Calculated properties

* AlBNAs (space group No. 160), (0001) plane strained biaxially by -2.25%, remaining dimensions unchanged: PBEsol mean nearest-neighbour distance 1.770 angstrom, distance from nitrogen to the closest atom in its first coordination shell 1.572 angstrom, distance from nitrogen to the furthest atom in its first coordination sphere 1.572 angstrom
* HfZr2CN2 (space group Imm2), +3.6% shear strain between [010] and [100]: PBEsol mean nearest-neighbour distance 2.274 angstrom, distance from hafnium to the closest atom in its first coordination shell 2.257 angstrom, distance from hafnium to the furthest atom in its first coordination sphere 2.284 angstrom